According to rev-vdW-DF2, SiH4 on Si-terminated tetragonal WSi2(112) with 8.0 preadsorbed Cl atoms per nm² (slab area 1.24 × 10⁻¹⁴ cm² per cell) (remark: the surface itself rearranges; the layer rearranges into a lower form than its reference; may include a further rebuilding of the surface) has a net Bader charge of the adsorbate of 0.01 e, a change in work function due to adsorption of -0.01 eV and an upper end of the adsorbate's harmonic vibrational spectrum of 2177 cm-1.

According to rev-vdW-DF2, Ni(dmap)2 adsorbed on Ni/Si-terminated NiSi(111) precovered with 1.3 dmap per nm² (1.54 nm² cell, dmap: 1-dimethylamino-2-propoxide) has a net Bader charge of the adsorbate of -1.68 e, a change in work function due to adsorption of 0.13 eV and an upper end of the adsorbate's harmonic vibrational spectrum of 3080 cm-1.

According to rev-vdW-DF2, atomic I on RuSi(110) (CsCl structure, Ru/Si termination) precovered with 12.3 O nm⁻² (slab area 0.97 × 10⁻¹⁴ cm² per cell) (remark: the surface itself rearranges; the layer rearranges into a lower form than its reference; the layer has a lower arrangement that the search missed; the search may have missed a lower arrangement of the layer; may include a further rebuilding of the surface) has a net Bader charge of the adsorbate of -0.19 e, a change in work function due to adsorption of -0.11 eV and an upper end of the adsorbate's harmonic vibrational spectrum of 101 cm-1.

According to rev-vdW-DF2, COOH adsorbed on the (110) face of molybdenum with an existing adlayer of 2.3 EtCp/nm² (slab area 1.75 × 10⁻¹⁴ cm² per cell) has a net Bader charge of the adsorbate of -0.97 e, a change in work function due to adsorption of 0.10 eV and an upper end of the adsorbate's harmonic vibrational spectrum of 3565 cm-1.

According to rev-vdW-DF2, CH3C(CH3)NCCHN/CoSi2(110) with mixed Co/Si termination has a net Bader charge of the adsorbate of -1.64 e, a change in work function due to adsorption of one adsorbate per 1.21 nm² of -1.16 eV and an upper end of the adsorbate's harmonic vibrational spectrum of 3042 cm-1.

At the r²SCAN+rVV10 level, pentakis(dimethylamino)tantalum on bare platinum (111) (non-dissociative adsorption, θ = 0.94 nm⁻²) (remark: partly dissociated, with a bond stretched by over 18%) shows a net Bader charge of the adsorbate of 0.55 e and an adsorbate-induced work function change of -2.38 eV.

According to rev-vdW-DF2, cyclo[CH2CH2CHCHCH] on ZrSi2(021), Si-terminated, axes c < a < b has a net Bader charge of the adsorbate of -0.67 e, a change in work function due to adsorption of one adsorbate per 0.92 nm² of -0.71 eV and an upper end of the adsorbate's harmonic vibrational spectrum of 3109 cm-1.

According to rev-vdW-DF2, SiH3SiH2(ads) on Ru(10-15) with an initial acetylacetonate coverage of 1.8 per nm² (1.69 nm² cell, acac: acetylacetonate) (remark: an adsorbate has partly split; an adsorbed state may be short-lived) has a net Bader charge of the adsorbate of 0.48 e, a change in work function due to adsorption of -0.13 eV and an upper end of the adsorbate's harmonic vibrational spectrum of 2116 cm-1.

At the r²SCAN+rVV10 level, SiF4 on OH/H-terminated Ge(100)-(2×1), one of each per dimer, with the OH groups all on one side of the dimer row (non-dissociative adsorption, θ = 0.78 nm⁻²) shows a net Bader charge of the adsorbate of -0.08 e and a shift in the local vacuum level above the surface upon adsorption of 0.60 eV.

According to r²SCAN+rVV10, Pt(MeCp)Me3 adsorbed on bare Si(100), with buckled dimers (p(2×2)) (non-dissociative adsorption, θ = 0.85 nm⁻²) (remark: partly dissociated, with a bond stretched by over 18%; at best metastable, as a reacted form is lower in r2SCAN+rVV10) has a net Bader charge of the adsorbate of -1.30 e.

At the rev-vdW-DF2 level, MoF5 at Si-terminated MoSi2(112) (tetragonal polymorph) precovered by 6.5 CH3 per nm² (slab area 1.24 × 10⁻¹⁴ cm² per cell) (remark: the surface itself rearranges; the layer rearranges into a higher form than its reference, and a lower one may exist; the layer has a lower arrangement that the search missed; may include a further rebuilding of the surface) shows a net Bader charge of the adsorbate of -1.95 e, a change in work function due to adsorption of 0.55 eV and an upper end of the adsorbate's harmonic vibrational spectrum of 599 cm-1.

At the rev-vdW-DF2 level, atomic H adsorbed on Al/Sc-terminated Al3Sc(111) precovered with 2.5 acac per nm² (2.03 nm² cell, acac: acetylacetonate) shows a net Bader charge of the adsorbate of -0.84 e, a change in work function due to adsorption of 0.00 eV and an upper end of the adsorbate's harmonic vibrational spectrum of 1085 cm-1.

At the r²SCAN+rVV10 level, Ta(NMe2)5 adsorbed on bare wurtzite ZnO(10-10) (non-dissociative adsorption, θ = 0.54 nm⁻²) shows a net Bader charge of the adsorbate of 0.20 e and a shift in the local vacuum level above the surface upon adsorption of -0.97 eV.

At the rev-vdW-DF2 level, RuCl4 adsorbed on Al-terminated RuAl(100) precovered with 6.5 CH3 per nm² (1.07 nm² cell) (remark: the layer rearranges into a higher form than its reference, and a lower one may exist) shows a net Bader charge of the adsorbate of -2.29 e, a change in work function due to adsorption of 0.65 eV and an upper end of the adsorbate's harmonic vibrational spectrum of 362 cm-1.

At the r²SCAN+rVV10 level, adsorbed C2H6 on clean AlN(10-10) (non-dissociative adsorption, θ = 1.08 nm⁻²) shows a net Bader charge of the adsorbate of -0.06 e and a shift in the local vacuum level above the surface upon adsorption of -0.58 eV.

According to rev-vdW-DF2, CH3 on Co/Si-terminated CoSi(100) with preadsorbed acac (2.6 nm⁻²) (1.56 nm² cell, acac: acetylacetonate) has a net Bader charge of the adsorbate of -0.27 e, a change in work function due to adsorption of 0.01 eV and an upper end of the adsorbate's harmonic vibrational spectrum of 3077 cm-1.

At the r²SCAN+rVV10 level, Hf(NEtMe)4 adsorbed on bare hexagonal La2O3(0001) (non-dissociative adsorption, θ = 0.83 nm⁻²) shows a net Bader charge of the adsorbate of -0.09 e and a shift in the local vacuum level above the surface upon adsorption of -0.15 eV.

At the rev-vdW-DF2 level, SiH4 on Ir(211) with 14.6 preadsorbed F atoms per nm² (slab area 1.09 × 10⁻¹⁴ cm² per cell) (remark: the layer rearranges into a lower form than its reference; it may split as it lands) shows a net Bader charge of the adsorbate of 0.49 e, a change in work function due to adsorption of -1.08 eV and an upper end of the adsorbate's harmonic vibrational spectrum of 2244 cm-1.

According to rev-vdW-DF2, adsorbed CH3C(CH2)CH3 on the Si-terminated (110) surface of Mo3Si at a preadsorbed Si coverage of 14.8 atoms nm⁻² (slab area 1.35 × 10⁻¹⁴ cm² per cell) (remark: the surface itself rearranges; the layer rearranges into a higher form than its reference, and a lower one may exist; an adsorbed state may be short-lived; the layer has a lower arrangement that the search missed) has a net Bader charge of the adsorbate of -1.15 e, a change in work function due to adsorption of -0.42 eV and an upper end of the adsorbate's harmonic vibrational spectrum of 2997 cm-1.

At the r²SCAN+rVV10 level, adsorbed SiH2I2 on the Si0.5Ge0.5(100)-2×1 surface with singly Cl-terminated dimers (one Cl per dimer atom) (non-dissociative adsorption, θ = 0.82 nm⁻²) (remark: one random arrangement of the alloy; at best metastable, as a reacted form is lower in r2SCAN+rVV10) shows a net Bader charge of the adsorbate of 0.03 e and a shift in the local vacuum level above the surface upon adsorption of 0.05 eV.

According to r²SCAN+rVV10, HfCp(NMe2)3 adsorbed on bare Pd (111) (non-dissociative adsorption, θ = 0.95 nm⁻²) has a net Bader charge of the adsorbate of 0.38 e and an adsorbate-induced work function change of -2.00 eV.

According to r²SCAN+rVV10, Mo(CO)6 adsorbed on bare TiN(111), ending in Ti (coverage 1.08 per nm², intact) (remark: the slab's magnetism is unchecked; the slab's magnetism is probably much exaggerated) has a net Bader charge of the adsorbate of -6.19 e and an adsorbate-induced work function change of 0.50 eV.

According to r²SCAN+rVV10, SiMe3Cl adsorbed on GaN(0001), with three F for every four top Ga atoms (non-dissociative adsorption, θ = 0.95 nm⁻²) (remark: the slab has an unscreened polarization field; at best metastable, as a reacted form is lower in r2SCAN+rVV10; a bond of the surface opens) has a net Bader charge of the adsorbate of 0.37 e and a shift in the local vacuum level above the surface upon adsorption of -0.66 eV.

According to r²SCAN+rVV10, Ti(NMe2)4 adsorbed on bare bixbyite In2O3(111) (non-dissociative adsorption, θ = 0.56 nm⁻²) has a net Bader charge of the adsorbate of 0.18 e and a shift in the local vacuum level above the surface upon adsorption of -0.84 eV.